Simulation summary

- Ta2AgNaN4 [P1]: Hartree-Fock theoretical energy gap 9.22 eV
- Ga2In2SeTe3 [R3m], ε_biax = -3.6% in the (0001) plane: r²SCAN average volume per atom 25.7 Å3/atom
- InB5N3P3 [Cm]: r²SCAN formation energy -0.36 eV per atom
- PbTlGeO3F [P-6m2]: r²SCAN average volume per atom 19.8 Å3/atom
- Al3Ru3NbTi [Pmm2]: r²SCAN mass per unit volume 7.369 g/cm^3, mean NN distance 2.575 Å, a-axis length 3.174 Å, unit cell dimension b 4.277 Å, unit cell dimension c 8.713 Å, mean distance d_avg of the 14 nearest atoms from the Nb site 2.849 Å
- Ni5PtFeMn [Amm2], under uniaxial strain of +3% in the [100] direction: PBEsol density of electronic states g(E) within roughly 0.2 eV on either side of the Fermi level 0.750 states/eV per atom, spin polarization ratio near the Fermi energy -30.93 %, largest local magnetic moment (spin contribution) 3.299 μB, elastic strain energy 5.591 meV/atom, uniaxial tensile stress (negative in compression) 5.419 GPa
- B6NP5 [Pmm2]: PET-OMat-S (machine-learned potential) average volume per atom 10.7 Å3/atom
- Ni2Ti [Fd-3m]: r²SCAN density of electronic states g(E) within roughly 0.2 eV on either side of the Fermi level 1.192 states/eV per atom